Calculated properties

compound  space group  system  method  remark  result
C  Fd-3m  B on C's site next to a vacancy of C, charge -1, spin 1, about C3v symmetry, nucleus: C with 4 C at 1.51 to 1.56 Å, 1.51 Å from the atom with the most spin, mean of 3 alike  DD-PBE0 on HSE06 geometries  -  isotropic ¹³C hyperfine coupling constant -8.54 MHz; b(¹³C) (where A∥ = a + 2b) 0.68 MHz; Voronoi atomic spin population ρ -0.004 electrons
beta-Si3N4  P63/m  C on N's site next to P on Si's site, charge -1, spin 1/2, on the N site with 3 Si at a mean 1.74 Å, about Cs symmetry, nucleus: C with 1 P at 1.71 Å and 2 Si at 1.78 Å, part of the defect, 1.71 Å from the atom with the most spin  r²SCAN on HSE06 geometries  this charge is never the stable one; in a test radical the isotropic part was over 25% off the all-electron value  isotropic ¹³C hyperfine coupling constant -6.23 MHz; b(¹³C) (where A∥ = a + 2b) 1.85 MHz
alpha-quartz SiO2  P3221  C on O's site next to C on O's site, charge -1, spin 1/2, about C1 symmetry, nucleus: C with 1 C at 1.48 Å and 2 Si at 1.80 to 1.81 Å, part of the defect and with the most spin  DD-PBE0 on HSE06 geometries  -  isotropic ¹³C hyperfine coupling constant 29.8 MHz; b(¹³C) (where A∥ = a + 2b) 35.0 MHz; Voronoi atomic spin population ρ 0.391 electrons
4H-SiC  P63mc  interstitial C next to interstitial F, 4H polytype, charge -2, spin 1/2, about Cs symmetry, nucleus: C with 4 Si at 1.84 to 1.90 Å, 2.64 Å from the atom with the most spin, mean of 2 alike  r²SCAN on HSE06 geometries  in a test radical the isotropic part was over 25% off the all-electron value  isotropic ¹³C hyperfine coupling constant 65.7 MHz; b(¹³C) (where A∥ = a + 2b) 5.05 MHz
MgO  Fm-3m  C on O's site, charge -1, spin 1/2, about D3d symmetry, nucleus: C with 6 Mg at 2.11 Å, part of the defect and with the most spin  r²SCAN on HSE06 geometries  in a test radical the isotropic part was over 25% off the all-electron value  isotropic ¹³C hyperfine coupling constant 63.0 MHz; b(¹³C) (where A∥ = a + 2b) 62.4 MHz
Si  -  C<sub>i</sub>–C<sub>i</sub>, charge -1, spin 1/2, about Cs symmetry, nucleus: C with 3 Si at 1.79 to 1.86 Å, part of the defect and with the most spin  PBEsol on HSE06 geometries  -  isotropic ¹³C hyperfine coupling constant 26.2 MHz; b(¹³C) (where A∥ = a + 2b) 29.9 MHz; Voronoi atomic spin population ρ 0.351 electrons